Calculations on monoclinic LuYB₂O₆ (C2/m, #12) with r²SCAN0 yield a computed energy gap of 8.3 eV.